[AM05] LaAgSbF [P4/nmm], -1% uniaxial strain parallel to [001]: electronic density of states near the Fermi level (within about 0.2 eV) = 0.036 states/eV per atom